First-principles data

crystal; space group; theory; result
tetragonal AgCu4Pd3; #139; r²SCAN; bulk modulus 161 GPa
hexagonal Au2La; #191; r²SCAN; "daylight transmittance of a 10 nm film 45 %; width of the hyperbolic region 0.00 eV; average interband dielectric loss factor ε″ over the 800–2500 nm band 34"